DFT results

Compound	Space group	Method	Result
LaRuC₂	Amm2, No. 38	r2SCAN	modulus of rigidity 46.3 GPa; Young's modulus 126 GPa; Poisson's ratio 0.36; mass per unit volume 7.20 g/cm^3; inverse volume compressibility 146 GPa; universal elastic anisotropy (A_U) 2.4
SrNbV₂O₈	P3̄m1, No. 164	r2SCAN+U	B_0 77 GPa
NiRhZnSn	F4̄3m, No. 216	r2SCAN	average volume per atom 14 Å3/atom
Sr2Np2O7	P21/m	r2SCAN+U	formation energy -3.4 eV/atom